## clean Ru(0001) surface, surface Ru atom (bonded to 9 Ru, and to W of the adsorbate; 0.1 Å below the adsorbate-free surface's top heavy atom) beside intact adsorbed WCl5, adsorbed at an areal density of 0.99/nm²
RPBE ΔSCF on r2SCAN+rVV10 geometries results
remark: its lab check passed, but had no case like this; at best metastable, as a reacted form is lower
core-level Ru 3d5/2 binding energy (from the Fermi level, calibrated to one measured line): 279.73 eV
core-level Ru 3d5/2 binding-energy shift (relative to the substrate's own line): -0.26 eV

## pristine RuAl (110) facet, surface Ru atom (bonded to H, 6 Al and 4 Ru, and to Si of the adsorbate; 0.1 Å above the adsorbate-free surface's top heavy atom; one of 2 alike) beside reacted SiH3(NMe2) (split into C2H7NSi (on Al and Ru) and 2 × H (on Ru)), adsorbed at an areal density of 1.00/nm²
RPBE ΔSCF on r2SCAN+rVV10 geometries results
remark: its lab check passed, but had no case like this; its calibration, in a metal, may not carry over; other products may be lower
core-level Ru 3d5/2 binding energy (from the Fermi level, calibrated to one measured line): 278.97 eV